Simulation summary

Formula & Symmetry & Method & Result & experiment \\
\hline
FeScO3 & P63/mmc & r²SCAN+U shifted to the HSE06 gap & refractive index at long wavelengths 2.13; electronic permittivity 4.52; refractive index at 589 nm 2.21; birefringence at long wavelengths 0.060; birefringence at 589 nm 0.070; Abbe number 18 & - \\
AgSiTeO6 & C2/c & r²SCAN shifted to the HSE06 gap & refractive index at long wavelengths 2.33; electronic permittivity 5.43; refractive index at 589 nm 3.19; birefringence at long wavelengths 0.368; birefringence at 589 nm 1.107; onset of direct absorption at 1 per μm 2.22 eV & - \\
triclinic CoCm$_2$(SO$_4$)$_2$(TeO$_3$)$_2$ & #2 & r²SCAN+U shifted to the HSE06 gap & refractive index at long wavelengths 1.85; electronic permittivity 3.41; refractive index at 589 nm 1.88; birefringence at long wavelengths 0.081; birefringence at 589 nm 0.091; Abbe number 41 & - \\
tetragonal Bi$_2$O$_2$IBr & #99 & r²SCAN shifted to the HSE06 gap + SOC & refractive index at long wavelengths 2.65; electronic permittivity 7.03; refractive index at 589 nm 2.92; birefringence at long wavelengths 0.257; birefringence at 589 nm 0.357; onset of direct absorption at 1 per μm 2.42 eV & - \\
hexagonal LiI & - & r²SCAN+rVV10 shifted to the HSE06 gap & refractive index at long wavelengths 1.81; electronic permittivity 3.26; refractive index at 589 nm 1.85; birefringence at long wavelengths 0.006; birefringence at 589 nm 0.007; Abbe number 28 & LiI (Fm-3m): refractive index 1.96 (298 K, Eu-activated); LiI (phase not stated): electronic permittivity 3.8 (square of refractive index) \\
MnMoO3(SeO3)·H2O & P-1 & r²SCAN+U shifted to the HSE06 gap & refractive index at long wavelengths 2.02; electronic permittivity 4.10; refractive index at 589 nm 2.11; birefringence at long wavelengths 0.213; birefringence at 589 nm 0.235; Abbe number 15 & - \\
triclinic Fr$_3$CoF$_6$ & #2 & r²SCAN+U shifted to the HSE06 gap & refractive index at long wavelengths 1.58; electronic permittivity 2.50; refractive index at 589 nm 1.60; birefringence at long wavelengths 0.017; birefringence at 589 nm 0.019; Abbe number 50 & - \\
triclinic C$_{10}$H$_{20}$MgO$_{12}$ & #2 & r²SCAN+rVV10 shifted to the HSE06 gap & refractive index at long wavelengths 1.64; electronic permittivity 2.68; refractive index at 589 nm 1.66; birefringence at long wavelengths 0.226; birefringence at 589 nm 0.250; Abbe number 32 & - \\
monoclinic Ba$_2$Rh$_3$O$_8$ & #12 & r²SCAN shifted to the HSE06 gap & refractive index at long wavelengths 2.80; electronic permittivity 7.84; refractive index at 589 nm 2.69; birefringence at long wavelengths 0.778; birefringence at 589 nm 1.592; onset of direct absorption at 1 per μm 1.66 eV & - \\
HgCdAt4 & P-4m2 & r²SCAN shifted to the HSE06 gap + SOC & refractive index at long wavelengths 2.73; electronic permittivity 7.48; refractive index at 589 nm 3.01; birefringence at long wavelengths 0.023; birefringence at 589 nm 0.064; onset of direct absorption at 1 per μm 0.81 eV & - \\
monoclinic SrNiP$_2$O$_7$ & #14 & r²SCAN+U shifted to the HSE06 gap & refractive index at long wavelengths 1.66; electronic permittivity 2.74; refractive index at 589 nm 1.67; birefringence at long wavelengths 0.009; birefringence at 589 nm 0.009; Abbe number 67 & - \\
tetragonal LiScOSe & #119 & r²SCAN shifted to the HSE06 gap & refractive index at long wavelengths 2.28; electronic permittivity 5.18; refractive index at 589 nm 2.39; birefringence at long wavelengths 0.024; birefringence at 589 nm 0.038; onset of direct absorption at 1 per μm 3.31 eV & - \\